Computed values

Within rev-vdW-DF2//r2SCAN+rVV10, the reaction La(SCH3)* + Cl* + CH3SH(g) → La(SCH3)2* + HCl(g) at a top La atom (originally bonded to 8 Cl) on LaCl3(10-10) (1.96 nm² cell) (remark: not checked against measurements) is found to have a reaction energy for uptake of the ligand of 0.41 eV.
The reaction InCl3(PEt3)* + PEt3(g) → InCl3(PEt3)2* at a top In atom (originally bonded to 5 O) on bare (111) facet of bixbyite-structured In2O3 (cell area 1.78 nm²) was studied in HSE06-D3(BJ)//r2SCAN+rVV10 (remark: not checked against measurements; a state may be metastable), where its reaction energy for uptake of the ligand equals -1.14 eV.
The reaction Zr* + F* + C2H6(g) → Zr(C2H5)* + HF(g) at a top Zr atom (originally bonded to 6 F) on amorphous form of ZrF4 (cell area 1.39 nm²) was studied in HSE06-D3(BJ)//r2SCAN+rVV10 (remark: not checked against measurements; one site of one small amorphous model), where its reaction energy for uptake of the ligand equals 2.11 eV.
Within ωB97M-V//r2SCAN+rVV10, the reaction BaH* + F* + SiH4(g) → BaH2* + SiH3F(g) at a top Ba atom (originally bonded to 7 F) on BaF2(111) (1.48 nm² cell) (remark: not checked against measurements) is found to have a reaction energy for uptake of the ligand of 1.30 eV.
The reaction Al* + F* + NH3(g) → Al(NH2)* + HF(g) at a top Al atom (originally bonded to 3 O and 3 F) on fluorinated α-Al2O3(0001) with 15.3 F/nm² (cell area 1.37 nm²) was studied in ωB97M-V//r2SCAN+rVV10 (remark: not checked against measurements), where its reaction energy for uptake of the ligand equals 0.72 eV.
The reaction GaCl3(PEt3)* + PEt3(g) → GaCl3(PEt3)2* at a top Ga atom (originally bonded to 3 O) on bare β-Ga2O3(010) (1.37 nm² cell) was studied in rev-vdW-DF2//r2SCAN+rVV10 (remark: not checked against measurements; a state may be metastable; crowded by its periodic images; the surface is metastable, as it has a lower form), where its reaction energy for uptake of the ligand equals -0.36 eV.
Within RPBE//r2SCAN+rVV10, the reaction Mn* + Cl* + HCOOH(g) → Mn(HCOO)* + HCl(g) at a top Mn atom (originally bonded to 5 Cl) on MnCl2(10-14) (cell area 1.58 nm²) (remark: not checked against measurements) is found to have a reaction energy for uptake of the ligand of 0.45 eV.
The reaction Ni(OCH3)* + F* + Si(CH3)3(OCH3)(g) → Ni(OCH3)2* + SiF(CH3)3(g) at a top Ni atom (originally bonded to 5 F) on NiF2(110) (cell area 1.20 nm²) was studied in ωB97M-V//r2SCAN+rVV10 (remark: not checked against measurements), where its reaction energy for uptake of the ligand equals -0.28 eV.